Simulation summary

DFT-HSE06 run on pseudomorphic Al₀.₂₅Ga₀.₇₅N/GaN(0001), Ga atom (bonded to 4 N at 1.95 to 1.97 Å; 3.4 Å from the defect's centre; 6.1 Å into the Al0.25Ga0.75N from the interface at the N face (000-1) of GaN) at interstitial H (charge +1; 4.9 Å into the Al0.25Ga0.75N from the interface at the N face (000-1) of GaN) in a stack (remark: one small model of the interface; the alloy is an ordered stand-in) finished: Ga IAO charge (ground state) = 0.86 e
DFT-HSE06 run on Al₂O₃ film on the GaN(0001) substrate, Ga atom (bonded to 4 N at 1.93 to 1.96 Å; 1.7 Å into the GaN from the interface at the N face (000-1) of GaN) in a stack (remark: one small model of the interface; the glass has partly ordered) finished: Ga IAO charge (ground state) = 0.86 e